Computed values

## hexagonal YMg2Cu9 (#194)
r2SCAN results
remark: without LO-TO splitting
maximum zone-center phonon frequency (no LO-TO splitting): 300 cm⁻¹